Calculated properties

| formula | symmetry | system | method | hydrostatic tensile stress at a mean linear strain of 0.8% [GPa] | hydrostatic tensile stress at a mean linear strain of 2% [GPa] | hydrostatic tensile stress at a mean linear strain of 4% [GPa] | hydrostatic tensile stress at a mean linear strain of 6% [GPa] | hydrostatic tensile stress at a mean linear strain of 8% [GPa] | hydrostatic tensile stress at a mean linear strain of 10% [GPa] |
|---|---|---|---|---|---|---|---|---|---|
| NbAl3 | I4/mmm | D022 structure, in hydrostatic tension | DFT (PBEsol) | 3.03 | 7.01 | 12.3 | 16.2 | 19.0 | 20.9 |